Computed values

| formula | symmetry | system | method | remark | result | observed |
|---|---|---|---|---|---|---|
| BPS4 | I222 | Ge substituting for P, 16.7% Ge | PBE+D3(BJ) | - | lattice parameter a 5.277 angstrom; b-axis lattice constant 5.324 angstrom; cell length c 9.034 angstrom; ⟨d⟩ from the doped site to its 4 NNs 2.217 angstrom; lattice volume change on a per-atom basis 0.472 % | - |
| keatite (SiO₂) | #96 | (001) facet, 4.6 Å thin film | PBE0@PBE | - | EA 3.90 eV | SiO2 (phase not stated): electron affinity 0.9 eV |
| SrSiO3 | Pm-3m | neutral Si vacancy, 40-atom cell, from the pure elements | r2SCAN | - | defect formation energy 11.53 eV | - |
| trigonal Cs₂Rb₂IrCuC₄ | #156 | - | MACE-MPA-0 (machine-learned potential) | - | bulk modulus B0 30 GPa | - |
| γ-TiCu | #129 | (100) facet, 9.4 Å thin film | PW91 | - | E_surf 2.24 J m-2 | - |
| orthorhombic W₃Mo | #65 | (010) facet, 6.7 Å thin film | r2SCAN+SOC | - | electron work function 4.87 eV | - |
| NbWO₄ | - | (100)-oriented film, film thickness ca. 10 Å, Miller indices {110} in the underlying tetragonal lattice, S substitution at the outermost O positions | r2SCAN | - | N(E) within ~0.2 eV of EF 0.494 states/eV per atom | - |
| Cs3KCl4 | Pm-3m | - | rSCAN | - | me* 0.45 m_e | - |
| rhombohedral Ga₄AlP₅ | #160 | (11-20) facet, 5.7 Å thin film | LDA | - | E_surf 1.07 J m-2 | - |
| rhombohedral CuZn | #166 | - | PBEsol | - | formation energy per atom -0.07 eV/atom | CuZn (Pm-3m): formation enthalpy -23 kJ/mol, or -0.12 eV/atom |
| monoclinic SrCaZn₄P₄ | #12 | (010) facet, 4.0 Å thin film | PBEsol | - | theoretical lowest direct band-gap energy E_dir 1.608 eV | - |
| Ca6SnGeO2 | Fm-3m | - | PBE | - | energy of mixing ΔE_mix (reference states: Ca₃SnO and Ca₃GeO, both in space group Pm-3m) 3.765 meV atom⁻¹ | - |
| cubic PdAs₂ | #205 | Se on the As site (SeAs), site fraction 1/16 | PET-OMAD-S (machine-learned potential) | - | substitution energy E_sub -0.22 eV | - |
| trigonal MgAg | #156 | neutral Mg monovacancy (VMg) (site 2 of 6), magnesium-rich, 48 atoms/cell | PBE | doubtful: it includes the strain energy of another functional's geometry | defect formation energy 0.84 eV | - |
| tetragonal MnFe₂O₄ | #141 | Sn on the Fe site (SnFe), site fraction 1/8 | PBE | doubtful | net spin magnetic moment per cell 9.996 μ_B | - |
| Sb2SeTe2 | R3m | sheet, 3 layers | r2SCAN+D4 | doubtful | ionization potential 5.34 eV | - |